Simulation summary

crystal  case  theory  remark  mean static electronic polarizability [Å³]
gaseous ZrCp(OH)  name: (cyclopentadienyl)(hydroxo)zirconium  ωB97M-V without VV10//ωB97X-D3(BJ)  not checked against measurements  17.8
gaseous AlCl2(OPh)  name: dichloro(phenoxo)aluminium  ωB97M-V without VV10//ωB97X-D3(BJ)  not checked against measurements  18.3
gaseous GaCl2(NSi2H6)  name: dichloro(disilylamido)gallium  ωB97M-V without VV10//ωB97X-D3(BJ)  not checked against measurements  16.7
gaseous P(SH)3  name: tris(sulfanyl)phosphine  ωB97M-V without VV10//ωB97X-D3(BJ)  not checked against measurements  13.9
gaseous GaH2Me  name: dihydrido(methyl)gallium  ωB97M-V without VV10//ωB97X-D3(BJ)  not checked against measurements  6.68
gaseous CuCp(NCMe)  name: (acetonitrile)(cyclopentadienyl)copper  ωB97M-V without VV10//ωB97X-D3(BJ)  not checked against measurements  17.2
gaseous TeH(tBu)  name: (tert-butyl)hydridotellurium  ωB97M-V without VV10//ωB97X-D3(BJ)  not checked against measurements  14.0
gaseous InMe2(NMe2)  name: (dimethylamido)dimethylindium  ωB97M-V without VV10//ωB97X-D3(BJ)  not checked against measurements  15.0
gaseous Al(NEt2)  name: (diethylamido)aluminium  ωB97M-V without VV10//ωB97X-D3(BJ)  not checked against measurements  15.0
gaseous TaCl2I  name: dichloroiodotantalum  ωB97M-V without VV10//ωB97X-D3(BJ)  not checked against measurements; a ground state's spin is unsure  16.2
gaseous TaEt  name: ethyltantalum  ωB97M-V without VV10//ωB97X-D3(BJ)  not checked against measurements  15.9
gaseous Co(MeCp)H  name: hydrido(methylcyclopentadienyl)cobalt  ωB97M-V without VV10//ωB97X-D3(BJ)  not checked against measurements  14.1
gaseous Sn(OtBu)4  name: tetrakis(tert-butoxo)tin  ωB97M-V without VV10//ωB97X-D3(BJ)  not checked against measurements  36.8
gaseous HfCl2(NMe2)2  name: dichlorobis(dimethylamido)hafnium  ωB97M-V without VV10//ωB97X-D3(BJ)  not checked against measurements  20.6
gaseous COI2  name: diiodooxocarbon  ωB97M-V without VV10//ωB97X-D3(BJ)  not checked against measurements  13.2
gaseous CoMe  name: methylcobalt  ωB97M-V without VV10//ωB97X-D3(BJ)  not checked against measurements  8.63
gaseous Ru(NMe2)3  name: tris(dimethylamido)ruthenium  ωB97M-V without VV10//ωB97X-D3(BJ)  not checked against measurements  23.3
gaseous PtCl2(CO)2  name: dicarbonyldichloroplatinum  ωB97M-V without VV10//ωB97X-D3(BJ)  not checked against measurements  13.9
gaseous ZnCl2(NCMe)  name: (acetonitrile)dichlorozinc  ωB97M-V without VV10//ωB97X-D3(BJ)  not checked against measurements  12.3
gaseous FeS  name: iron monosulfide  ωB97M-V without VV10//ωB97X-D3(BJ)  not checked against measurements  8.91
gaseous OsF5  name: osmium pentafluoride  ωB97M-V without VV10//ωB97X-D3(BJ)  not checked against measurements  6.64
gaseous FeOCl  name: chlorooxoiron  ωB97M-V without VV10//ωB97X-D3(BJ)  not checked against measurements; a ground state's spin is unsure  7.19
gaseous NCO  name: the neutral radical of the isocyanato ligand  ωB97M-V without VV10//ωB97X-D3(BJ)  not checked against measurements  3.15
gaseous SbH2Cl  name: chlorodihydridoantimony  ωB97M-V without VV10//ωB97X-D3(BJ)  not checked against measurements  8.59
gaseous GeH3(iPr)  name: isopropylgermane  ωB97M-V without VV10//ωB97X-D3(BJ)  not checked against measurements  10.8
gaseous OsF2  name: osmium difluoride  ωB97M-V without VV10//ωB97X-D3(BJ)  not checked against measurements  5.32
gaseous PdF2  name: palladium difluoride  ωB97M-V without VV10//ωB97X-D3(BJ)  not checked against measurements; a ground state's spin is unsure  4.67
gaseous AlMe(OtBu)  name: (tert-butoxo)(methyl)aluminium  ωB97M-V without VV10//ωB97X-D3(BJ)  not checked against measurements  16.0
gaseous ZnMe(NSi2H6)  name: (disilylamido)(methyl)zinc  ωB97M-V without VV10//ωB97X-D3(BJ)  not checked against measurements  14.5
gaseous CoF2(OH)  name: difluoro(hydroxo)cobalt  ωB97M-V without VV10//ωB97X-D3(BJ)  not checked against measurements  5.40
gaseous PCl2(NEtMe)  name: dichloro(ethylmethylamino)phosphine  ωB97M-V without VV10//ωB97X-D3(BJ)  not checked against measurements  15.0
gaseous In(vinyl)3  name: trivinylindium  ωB97M-V without VV10//ωB97X-D3(BJ)  not checked against measurements  16.8